First-principles data

La4Ag3Zn (P4/mmm)
functional: DFT-r2SCAN
elastic constant (C11): 73.0 GPa
elastic constant (C12): 43.9 GPa
elastic constant (C13): 43.8 GPa
elastic constant (C33): 71.0 GPa
elastic constant (C44): 24.6 GPa
elastic constant (C66): 27.0 GPa

Sr₂(SO₃)(SO₄) (Cm, monoclinic)
functional: DFT-r2SCAN
elastic constant (C11): 60.1 GPa
elastic constant (C12): 18.9 GPa
elastic constant (C13): 18.3 GPa
elastic constant (C22): 87.2 GPa
elastic constant (C23): 32.2 GPa
elastic constant (C33): 70.1 GPa

CaRhIn6 (P4/mmm)
functional: DFT-r2SCAN
elastic constant (C11): 91.9 GPa
elastic constant (C12): 36.6 GPa
elastic constant (C13): 48.2 GPa
elastic constant (C33): 90.3 GPa
elastic constant (C44): 20.5 GPa
elastic constant (C66): 24.4 GPa

Y4C2F (Imma)
functional: DFT-r2SCAN
elastic constant (C11): 154 GPa
elastic constant (C12): 30.8 GPa
elastic constant (C13): 55.5 GPa
elastic constant (C22): 155 GPa
elastic constant (C23): 67.3 GPa
elastic constant (C33): 138 GPa